orthorhombic perovskite SrPbO<sub>3</sub> by an optimally tuned hybrid (PBE-based, with a spin-orbit correction) => calculated excess of the least direct gap over the band gap, by the optimally tuned hybrid 0.00 eV
Ag<sub>2</sub>V<sub>2</sub>F<sub>15</sub> (space group No. 2) by r2SCAN+U => calculated band gap 0.00 eV
Cs<sub>2</sub>IrBr<sub>6</sub> (space group No. 225) by r2SCAN+rVV10 => volume 32.4 Å³/atom
Be<sub>3</sub>P<sub>2</sub> (space group No. 206) by hybrid DFT (HSE06) => calculated least direct gap 1.47 eV
Ac<sub>4</sub>BiO<sub>4</sub>Br (space group No. 123) by r2SCANh => formation energy -3.10 eV/atom
Nb<sub>3</sub>Mn (space group No. 223) by DFT-PBE => density 8.31 g/cm³, energy above competing phases 80 meV/atom, cohesive energy 6.20 eV/atom, states at Fermi level 1.00 per eV per atom
BiF<sub>5</sub> (space group No. 15) by hybrid DFT (HSE06) => calculated least direct gap 4.36 eV
Li<sub>4</sub>GdHg<sub>4</sub> (space group No. 139) by DFT (r2SCAN) => density 9.34 g/cm³, energy above competing phases 20 meV/atom, cohesive energy 1.73 eV/atom, states at Fermi level 0.45 per eV per atom
ZnF<sub>2</sub> (space group No. 122) by DFT-PBE => magnetic moment 0.00 μB/atom
BiB3S6 (space group R3) by HSE06+D3 => formation energy -0.39 eV/atom
ThOTe (space group No. 129) by DFT-PBE => magnetic moment 0.00 μB/atom
Cs2AuSbCl6 (space group Fm-3m) by r2SCAN+rVV10 => density 4.44 g/cm³, cohesive energy 3.05 eV/atom